zinc-blende InSb [F-43m], Ni on In's site
functional: r2SCAN+rVV10
Q_Bader(Ni), q = 0: -0.02 e
Q_Bader(Ni), q = -1: 0.03 e

free-standing 2H-MoS2 monolayer with Ni at the S site
functional: HSE06
remark: such sites, shapes and spins missed their lab check
Bader charge of Ni for the defect in charge state -1: 0.14 e

α-germanium selenide, nickel at an interstitial site
functional: r2SCAN+rVV10
remark: this charge state isn't settled
Q_Bader(Ni), q = +2: 0.38 e

(10-14) NiCl2 with one additional NiCl2 unit, added Ni atom (originally bonded to 4 Cl) carrying 1 hfac (the surface has 1 Cl fewer), surface area of 1.44 nm² per cell
functional: r2SCAN+rVV10
Bader charge q of the nickel atom: 1.21 e
total ligand charge by Bader partitioning: -0.68 e
displacement of the Ni atom toward the vacuum: 0.57 Å
minimum bond length of the Ni atom to the surface: 2.19 Å
number of bonds anchoring the nickel atom to the surface that remain: 2

3C-SiC [F-43m], interstitial Ni
functional: r2SCAN
Q_Bader(Ni), q = +2: 0.33 e
Q_Bader(Ni), q = +1: 0.11 e
Q_Bader(Ni), q = 0: -0.05 e

sinoite (disilicon dinitride oxide), nickel replacing silicon
functional: r2SCAN
Q_Bader(Ni), q = -1: 1.38 e
Q_Bader(Ni), q = -2: 1.16 e
Q_Bader(Ni), q = -3: 0.74 e

tungstenite (tungsten disulfide) [P6_3/mmc], nickel replacing tungsten
functional: r2SCAN+rVV10
remark: this charge state isn't settled
Q_Bader(Ni), q = 0: 0.57 e
Q_Bader(Ni), q = -2: 0.56 e

2H-WSe2 [P63/mmc], Ni on W's site
functional: r2SCAN+rVV10
remark: this charge state isn't settled
Q_Bader(Ni), q = 0: 0.38 e
Q_Bader(Ni), q = -2: 0.36 e